With HSE06, we obtain for Cu3CrS4 (space group I-42m) a calculated bandgap energy of 0.00 eV.
With HSE06, we obtain for CsMnF4·2H2O (space group C2/c) a calculated bandgap energy of 4.11 eV.